Crystal & Symmetry & Case & Functional & Remark & Surface energy [J/m2] \\
\hline
Nb$_2$W$_6$Mo$_3$ & C2/m & (100) slab, 14.2 Å thick film & r2SCAN+SOC & doubtful: it includes the strain energy of another functional's geometry & 3.67 \\